{"formula": "first-formed intermediate in the aqueous reaction of HF2⁻ with the In2O3 model cluster InCl2(H2O)-OIn(OH)2(H2O) that breaks the indium–oxygen bond", "case": "3 further explicit waters, etchant at 1 mol/L, a path on which the metal first binds the new group; at this point: with the bond whole and a new group other than water on the metal", "xc": "B3LYP-D4/C-PCM", "In–O(leaving group) distance [Å]": 2.198, "internuclear separation R(In–F) of the new bond [Å]": 2.127, "angle subtended at the central atom by the added group and the leaving group [deg]": 89}
{"formula": "transition state of neutral hydrolysis of the In-O bond in In(OH)2(H2O)-OIn(OH)2(H2O) (In2O3 cluster) in aqueous solution", "case": "3 further explicit waters, in pure water, hydrolysis; at this point: In-O breaks", "xc": "B3LYP-D4/C-PCM", "In–O(leaving group) distance [Å]": 2.935, "imaginary-mode frequency νi (magnitude) [cm⁻¹]": 91}